GGA-PBEsol gives the neutral point defect C_{i} in CaRhN in P42/mmc (periodic cell with 24 atoms) a density of states within about 0.4 eV of the Fermi level of 0.414 states/eV per atom. GGA-PBEsol predicts that a neutral Mg vacancy in MgIn2VO6 in R3 (40-atom cell) (remark: doubtful: the cell isn't fully relaxed) has a density of states within about 0.4 eV of the Fermi level of 0.259 states/eV per atom, a spin polarisation near the Fermi level of 79.18 %, a net spin moment of the cell of 2 μB and a largest spin moment on one atom of 0.513 μB. GGA-PBEsol gives the neutral point defect V_{Ca} (4-fold site) in Sr2Ca3Zn2 in P-1 (periodic cell with 35 atoms) a density of states within about 0.4 eV of the Fermi level of 1.148 states/eV per atom. LDA gives the point defect P_{N} in HfMoN in P3m1 (substituted fraction x = 1/9) a density of states within about 0.4 eV of the Fermi level of 0.450 states/eV per atom. GGA-PBEsol predicts that the point defect Ga_{Ti} in C15 TiCo2 (substituted fraction x = 1/8) has a density of states within about 0.4 eV of the Fermi level of 1.392 states/eV per atom. HSE predicts that the neutral point defect V_{Fe} (next to 4 Al and 4 Fe) in MnFe2Al in F-43m (periodic cell with 32 atoms) has a density of states within about 0.4 eV of the Fermi level of 0.335 states/eV per atom, a spin polarisation near the Fermi level of -5.58 %, a net spin moment of the cell of 20.92 μB and a largest spin moment on one atom of 3.845 μB. HSE gives the point defect Nb_{Mo} (site 4 of 4) in Mo4Ge3Si5 in P4mm (substituted fraction x = 1/16) a density of states within about 0.4 eV of the Fermi level of 0.125 states/eV per atom. HSE gives the point defect Si_{Sn} in In7Sn2 in P-31m (substituted fraction x = 1/6) a density of states within about 0.4 eV of the Fermi level of 0.423 states/eV per atom.